Computed values

With r2SCAN, we obtain for rhombohedral Sn$_{4}$GeSi$_{3}$ (R3m) a density of states within about 0.2 eV of the Fermi level of 0.154 states/eV per atom. Calculations on a sheet of SnSTe with r2SCAN yield a density of states within about 0.2 eV of the Fermi level of 0.675 states/eV per atom. With PBEsol, we obtain for CdGeCO (P3m1) (on the lattice of SnGeCO) a density of states within about 0.2 eV of the Fermi level of 0.510 states/eV per atom and a mean Fermi velocity of 3.904 10⁵ m/s. With LAK, we obtain for cubic Si$_{7}$C (P-43m) (+3% [001] uniaxial strain, lateral dimensions fixed) a density of states within about 0.2 eV of the Fermi level of 0.014 states/eV per atom. With PBE, we obtain for trigonal Mo$_{3}$PdPt$_{2}$Si$_{3}$ (P3m1) a density of states within about 0.2 eV of the Fermi level of 0.558 states/eV per atom. Calculations on hexagonal MgBi (P-6m2) (+2% equibiaxial strain in (0001)) with PBEsol yield a density of states within about 0.2 eV of the Fermi level of 0.530 states/eV per atom, a mean Fermi velocity of 9.680 10⁵ m/s and a mean in-plane stress, positive in tension of -0.102 GPa. With PBE, we obtain for TaNb4N5 (R-3m) (at 4 GPa) a density of states within about 0.2 eV of the Fermi level of 0.443 states/eV per atom. With r2SCAN, we obtain for tetragonal TiTa$_{4}$Ru$_{5}$ (P4/mmm) a density of states within about 0.2 eV of the Fermi level of 0.823 states/eV per atom. Calculations on rhombohedral In$_{2}$PSb (R3m) with PBE+D3 yield a density of states within about 0.2 eV of the Fermi level of 0.047 states/eV per atom. Calculations on delta-NbN (in the ZrN lattice) with LDA+SOC yield a density of states within about 0.2 eV of the Fermi level of 0.529 states/eV per atom and a mean Fermi velocity of 7.673 10⁵ m/s. Calculations on trigonal CoCuNi (P3m1) (in the CoPdNi lattice) with PW91 yield a density of states within about 0.2 eV of the Fermi level of 1.217 states/eV per atom, a mean Fermi velocity of 2.690 10⁵ m/s, a spin polarisation near the Fermi level of -71.12 % and a largest spin moment on one atom of 1.767 μB. With RPBE, we obtain for tetragonal Mg$_{2}$Co$_{3}$Ni$_{3}$C$_{2}$ (P-4m2) a density of states within about 0.2 eV of the Fermi level of 0.662 states/eV per atom. Calculations on cubic perovskite SrNbO3 (Pm-3m) (-2.25% biaxial strain in the (001) plane) with PBE yield a density of states within about 0.2 eV of the Fermi level of 0.239 states/eV per atom, an energy relative to the unstrained cell of 16.29 meV/atom and a mean in-plane stress, positive in tension of -9.211 GPa. Calculations on MnP-type WP with r2SCAN yield a density of states within about 0.2 eV of the Fermi level of 0.357 states/eV per atom. Calculations on KNaInHg (P4/nmm) with PW91 yield a density of states within about 0.2 eV of the Fermi level of 0.585 states/eV per atom. Calculations on rhombohedral Mg$_{3}$Ag$_{4}$In (R-3m) (+1% equibiaxial strain in (0001)) with r2SCAN yield a density of states within about 0.2 eV of the Fermi level of 0.242 states/eV per atom, an energy relative to the unstrained cell of 1.954 meV/atom and a mean in-plane stress, positive in tension of 1.665 GPa.